Computed values

CHOH adsorbed on Ru(10-15) precovered with 2.4 Me-amd per nm², 1.69 nm² cell, Me-amd: N,N'-dimethylacetamidinate by rev-vdW-DF2 -> total net Bader charge summed over the adsorbate atoms -0.38 e, work function change upon adsorption, ΔΦ -0.01 eV, largest harmonic frequency of the adsorbed species 3285 1/cm
CH3NCH adsorbed on Si-terminated IrSi(011) (b < a < c) precovered with 7.6 Si nm⁻², supercell area of 1.57 nm² by rev-vdW-DF2 -> total net Bader charge summed over the adsorbate atoms -1.77 e, work function change upon adsorption, ΔΦ -0.34 eV, largest harmonic frequency of the adsorbed species 2998 1/cm
I* on Si-terminated NbSi2(10-12) with Cl preadsorbed at a coverage of 9.1 nm⁻², supercell area of 1.53 nm² by rev-vdW-DF2 (remark: the surface itself rearranges; the layer rearranges into a higher form than its reference, and a lower one may exist; the layer has a lower arrangement that the search missed; the search may have missed a lower arrangement of the layer; may include a further rebuilding of the surface) -> total net Bader charge summed over the adsorbate atoms -0.23 e, work function change upon adsorption, ΔΦ -0.01 eV, largest harmonic frequency of the adsorbed species 119 1/cm
CHCHCH–NiSi(010) adsorption system (nickel/silicon surface termination, Miller indices in the b < a < c setting) by rev-vdW-DF2 -> total net Bader charge summed over the adsorbate atoms -1.87 e, work-function difference between the surface with and without the adsorbate, one adsorbate per 1.16 nm² -0.41 eV, largest harmonic frequency of the adsorbed species 3014 1/cm
CF2 adsorbed on GaN(0001) with 3/4 ML Cl (three Cl per four top Ga atoms), 0.95 intact molecules per nm² by r2SCAN+rVV10 (remark: the slab has an unscreened polarization field; a bond of the surface opens) -> q_ads (Bader, net) -0.24 e, ΔE_vac on adsorption -0.02 eV
AlBrI/D0_23-ZrAl3(110) (Al-terminated) by rev-vdW-DF2 -> total net Bader charge summed over the adsorbate atoms -0.71 e, work-function difference between the surface with and without the adsorbate, one adsorbate per 1.47 nm² 0.18 eV, largest harmonic frequency of the adsorbed species 337 1/cm
OH on Ir(111) with 7.8 preadsorbed Cl atoms per nm², supercell area of 1.03 nm² by rev-vdW-DF2 (remark: the layer rearranges into a higher form than its reference, and a lower one may exist; the search may have missed a lower arrangement of the layer) -> total net Bader charge summed over the adsorbate atoms -0.33 e, work function change upon adsorption, ΔΦ -0.04 eV, largest harmonic frequency of the adsorbed species 3311 1/cm
atomic H adsorbed on Ru/Si-terminated CsCl-type RuSi(110) precovered with 10.3 H per nm², 0.97 nm² cell by rev-vdW-DF2 (remark: an adsorbed state may be short-lived) -> total net Bader charge summed over the adsorbate atoms -0.13 e, work function change upon adsorption, ΔΦ -0.12 eV, largest harmonic frequency of the adsorbed species 1864 1/cm
Ru(dmbd)(CO)3 adsorbed on Al-terminated RuAl(100) precovered with 22.3 Ru per nm², 1.61 nm² cell, dmbd: 2,3-dimethylbutadiene by rev-vdW-DF2 (remark: an adsorbed state may be short-lived; it may split as it lands; the search may have missed a lower arrangement of the layer) -> total net Bader charge summed over the adsorbate atoms -1.06 e, work function change upon adsorption, ΔΦ -0.17 eV, largest harmonic frequency of the adsorbed species 3094 1/cm
SiH2Cl2 adsorbed on Si-terminated NiSi2(111) precovered with 15.6 Si per nm², 1.15 nm² cell by rev-vdW-DF2 -> total net Bader charge summed over the adsorbate atoms -0.05 e, work function change upon adsorption, ΔΦ -0.18 eV, largest harmonic frequency of the adsorbed species 2211 1/cm
SiH2CH3/PF3-covered tetragonal MoSi2(112) (Si-terminated, 4.0 PF3/nm²), supercell area of 1.24 nm² by rev-vdW-DF2 (remark: the surface itself rearranges; the layer rearranges into a lower form than its reference; an adsorbed state may be short-lived; the layer has a lower arrangement that the search missed; the search may have missed a lower arrangement of the layer) -> total net Bader charge summed over the adsorbate atoms 0.22 e, work function change upon adsorption, ΔΦ 0.57 eV, largest harmonic frequency of the adsorbed species 3056 1/cm
SiH2CH3 adsorbed on Si-terminated PtSi(011) (axes b < a < c) precovered with 4.4 PF3 per nm², supercell area of 1.58 nm² by rev-vdW-DF2 (remark: the layer rearranges into a lower form than its reference; the search may have missed a lower arrangement of the layer) -> total net Bader charge summed over the adsorbate atoms 0.24 e, work function change upon adsorption, ΔΦ -0.50 eV, largest harmonic frequency of the adsorbed species 3058 1/cm